Computed values

| Compound | Symmetry | Method | Volume per atom [Å^3/atom] |
|---|---|---|---|
| Ti2CuPtGa2 | P-6m2 | PBEsol | 14.5 |